formula; space group; method; result
Ag2Au3Bi; R32; PET-OMat-S (machine-learned potential); "G_H 20.74 GPa; E_VRH 57.90 GPa; elastic modulus C11 104.5 GPa; elastic modulus C12 75.63 GPa; elastic modulus C13 88.03 GPa; elastic modulus C33 143.6 GPa"
TiRhCoAl; P4mm; MACE-MPA-0 (machine-learned potential); "G_H 76.79 GPa; E_VRH 203.0 GPa; elastic modulus C11 256.6 GPa; elastic modulus C12 170.7 GPa; elastic modulus C13 143.2 GPa; elastic modulus C33 281.1 GPa"
InGa4Al3SbAs7; Pm; PET-OMat-S (machine-learned potential); "G_H 34.32 GPa; E_VRH 85.86 GPa; maximum phonon frequency at Γ (simulation cell) 352.9 1/cm; energy of mixing ΔE_mix (reference states: InGa4Al3As8 and InGa4Al3Sb8, both in space group Pm) 19.19 meV per atom"
Si3Ge5; P-43m; PET-MAD-S 1.6 (machine-learned potential); "G_H 44.96 GPa; E_VRH 112.5 GPa; ΔE_mix vs. Fd-3m Ge and Fd-3m Si 6.090 meV per atom; Hill-averaged Poisson ratio 0.251; empirically estimated Vickers hardness 6.789 GPa; isotropic aggregate V_P 5.628 km s⁻¹"
BaSrZrTiO6; Pmmm; PBEsol; "G_H 101.3 GPa; E_VRH 253.9 GPa"
CuAlHf2O6; R3; PBE; "G_H 62.86 GPa; E_VRH 167.8 GPa; elastic modulus C11 296.6 GPa; elastic modulus C12 173.5 GPa; elastic modulus C13 95.27 GPa; elastic modulus C33 234.8 GPa"
Cs2SBr3I3; R3m; SevenNet-l3i5+D3(BJ) (machine-learned potential); "G_H 3.03 GPa; E_VRH 8.31 GPa; elastic modulus C11 16.10 GPa; elastic modulus C12 9.14 GPa; elastic modulus C13 7.26 GPa; elastic modulus C33 16.45 GPa"
PtPdSi2; Pmc2_1; PET-OMAD-S (machine-learned potential); "G_H 60.49 GPa; E_VRH 162.4 GPa; Hill-averaged Poisson ratio 0.342; isotropic aggregate V_P 4.998 km s⁻¹; transverse elastic wave velocity in the polycrystal 2.447 km s⁻¹; Debye temperature derived from elastic moduli 334.0 K"